Q: What does r2SCAN+rVV10 give for hexagonal cadmium selenide (10-10) on top of hexagonal molybdenum disulfide (0001)?
A: The work of separation is 0.255 J m-2, the minimum interfacial distance is 3.32 Å and the dipole potential step across the interface is 0.0967 eV.

Task: estimate the r2SCAN+rVV10 result for orthorhombic Cs2Se3(010) on top of rhombohedral sodium yttrium sulfide (10-14).
Answer: work of separation 0.519 J m-2, minimum interfacial distance 3.09 Å and dipole potential step across the interface -2.00 eV

Task: estimate the r2SCAN+rVV10 result for face-centered cubic platinum(111) on top of orthorhombic AlInN2(010) [wurtzite (10-10)] (remark: this method failed a lab check: work of separation).
Answer: work of separation 2.77 J m-2

Q: What does r2SCAN+rVV10 give for cubic titanium nitride (100) on top of cubic LuNiSb(110) (remark: this method failed a lab check: work of separation)?
A: The work of separation is 1.43 J m-2.

Task: estimate the r2SCAN+rVV10 result for orthorhombic dicalcium silicide (100) on top of rhombohedral yttrium oxyfluoride (0001).
Answer: work of separation 0.458 J m-2, minimum interfacial distance 2.26 Å and dipole potential step across the interface 0.753 eV

Q: What does r2SCAN+rVV10 give for hexagonal cadmium(10-10) on top of hexagonal tungsten carbide (10-10)?
A: The work of separation is 1.86 J m-2, the minimum interfacial distance is 2.31 Å and the Φ(Cd) − Φ(WC) is -1.39 eV.

Q: What does r2SCAN+rVV10 give for cubic strontium telluride (100) on top of rhombohedral Ba3As2O8(01-12)?
A: The work of separation is 0.549 J m-2, the minimum interfacial distance is 2.48 Å and the dipole potential step across the interface is 1.16 eV.

Q: What does r2SCAN+rVV10 give for cubic zinc telluride (110) on top of orthorhombic dicalcium silicide (100), lattice match 2?
A: The work of separation is 1.34 J m-2, the minimum interfacial distance is 2.30 Å and the dipole potential step across the interface is 2.31 eV.

Task: estimate the r2SCAN+rVV10 result for Pnma Ni2Si(100) on Cmce Ta3I7(001) (remark: this method failed a lab check: work of separation).
Answer: work of separation 0.640 J m-2

Task: estimate the r2SCAN+rVV10 result for monoclinic tantalum pentoxide (100) on top of rhombohedral gallium oxide (01-12).
Answer: work of separation 2.84 J m-2, minimum interfacial distance 1.92 Å and dipole potential step across the interface 1.00 eV

Task: estimate the r2SCAN+rVV10 result for hexagonal molybdenum phosphide (0001) on top of rhombohedral Ge4As2Te7(0001) (remark: this method failed a lab check: work of separation).
Answer: work of separation 2.94 J m-2

Q: What does r2SCAN+rVV10 give for antifluorite sodium telluride (110) on top of low-pressure magnesium boron nitride (10-10)?
A: The work of separation is 0.890 J m-2, the minimum interfacial distance is 2.42 Å and the dipole potential step across the interface is 0.567 eV.

Q: What does r2SCAN+rVV10 give for rutile-type iridium oxide (110) on top of orthorhombic platinum digermanide (101)?
A: The work of separation is 2.21 J m-2, the minimum interfacial distance is 1.84 Å and the Φ(IrO2) − Φ(PtGe2) is 1.27 eV.

Task: estimate the r2SCAN+rVV10 result for hexagonal yttrium fluorosulfide (0001) on top of rhombohedral alumina(0001).
Answer: work of separation 1.67 J m-2, minimum interfacial distance 1.73 Å and dipole potential step across the interface 1.28 eV

Q: What does r2SCAN+rVV10 give for Pn-3m SiC2N4(100) on I-4 BAsO4(100)?
A: The work of separation is 1.26 J m-2, the minimum interfacial distance is 1.49 Å and the dipole potential step across the interface is -0.0526 eV.

Task: estimate the r2SCAN+rVV10 result for face-centered cubic aluminum(100) on top of cubic barium sulfide (100) (remark: this method failed a lab check: work of separation).
Answer: work of separation 0.564 J m-2